Calculated properties

| formula | system | theory | remark | segregation energy ΔE<sub>seg</sub> from a bulk Cu substitutional site (negative if bound) [eV] |
|---|---|---|---|---|
| P-doped Σ9 (221)[1-10] symmetric tilt grain boundary of fcc Cu | one Cu atom replaced by solute per 0.77 nm² of GB, 0.5 Å from the boundary plane | r2SCAN | this method missed its lab check | -0.61 |